{"compound": "LaGaOS₂", "space_group": "Pbcm, No. 57", "system": "at a temperature of 300 K", "method": "r2SCAN", "intragrain lattice thermal conductivity along a for a grain size of 100 nm [W m⁻¹ K⁻¹]": 1.7, "b-axis lattice thermal conductivity of a single 100 nm grain [W m⁻¹ K⁻¹]": 1.9, "intragrain lattice thermal conductivity along c for a grain size of 100 nm [W m⁻¹ K⁻¹]": 2.5}
{"compound": "CrPS₄ (chromium thiophosphate)", "space_group": "C2/m, No. 12", "system": "at a temperature of 600 K", "method": "r2SCAN+rVV10", "intragrain lattice thermal conductivity along a for a grain size of 100 nm [W m⁻¹ K⁻¹]": 5.7, "b-axis lattice thermal conductivity of a single 100 nm grain [W m⁻¹ K⁻¹]": 3.7, "intragrain lattice thermal conductivity along c for a grain size of 100 nm [W m⁻¹ K⁻¹]": 0.62}